DFT results

compound & symmetry & theory & remark & highest-frequency Γ mode without LO–TO splitting [1/cm] \\
\hline
calcium hafnium sulfide (Ca2HfS4) & #139 & PET-OMat-S (machine-learned potential) & without LO-TO splitting & 389 \\